1. ScRuZn2 (I4/mmm): DFT-r2SCAN volume 14.9 Å³/atom